Q: What does GGA-PBEsol give for ordered Cd<sub>0.5</sub>Hg<sub>0.5</sub>Se<sub>0.5</sub>Te<sub>0.5</sub> (space group P3m1) (remark: without LO-TO splitting)?
A: The highest optical phonon frequency at Γ is 174 1/cm.

Q: What does LDA give for WSeTe (space group P-3m1) (remark: without LO-TO splitting)?
A: The highest optical phonon frequency at Γ is 284 1/cm.

Q: What does PET-OMat-S+D3(BJ) (machine-learned potential) give for InGa3Se2S2 (space group P3m1) (remark: without LO-TO splitting)?
A: The highest optical phonon frequency at Γ is 318 1/cm.

Task: estimate the GGA-PBE result for TaSTe (space group F-43m) (remark: without LO-TO splitting).
Answer: highest optical phonon frequency at Γ 379 1/cm

Task: estimate the PET-OMAD-S (machine-learned potential) result for Mo<sub>4</sub>W<sub>2</sub>TaTi (space group P4/mmm) (remark: without LO-TO splitting).
Answer: highest optical phonon frequency at Γ 278 1/cm

Q: What does r²SCAN give for a nanosheet of ordered In<sub>0.5</sub>Ga<sub>0.5</sub>Te (remark: without LO-TO splitting)?
A: The highest optical phonon frequency at Γ is 244 1/cm.

Q: What does GFN1-xTB (tight binding) give for ordered Ge<sub>0.125</sub>Si<sub>0.875</sub> (space group Amm2) (at p = 1.5 GPa) (remark: without LO-TO splitting)?
A: The highest optical phonon frequency at Γ is 457 1/cm.

Task: estimate the GGA-PBE result for ordered ZnTe<sub>0.5</sub>Se<sub>0.5</sub> (space group P-4m2) ((100) biaxial strain, ε = +1%) (remark: without LO-TO splitting).
Answer: highest optical phonon frequency at Γ 179 1/cm

Q: What does PET-MAD-S 1.6 (machine-learned potential) give for ordered Hf<sub>0.5</sub>Zr<sub>0.5</sub>N (space group P4/mmm) ((001) biaxial strain, ε = -0.8%) (remark: without LO-TO splitting)?
A: The highest optical phonon frequency at Γ is 514 1/cm.

Task: estimate the GFN1-xTB (tight binding) result for WMoSe4 (space group P-6m2) (remark: without LO-TO splitting).
Answer: highest optical phonon frequency at Γ 305 1/cm

Task: estimate the GGA-PBEsol result for ordered Cd<sub>0.5</sub>Zn<sub>0.5</sub>S<sub>0.5</sub>Se<sub>0.5</sub> (space group P3m1) (under uniaxial strain of -1.6% in the [0001] direction) (remark: without LO-TO splitting).
Answer: highest optical phonon frequency at Γ 284 1/cm

Q: What does GGA-PBEsol give for TaNbCSi (space group Pmm2) (remark: without LO-TO splitting)?
A: The highest optical phonon frequency at Γ is 592 1/cm.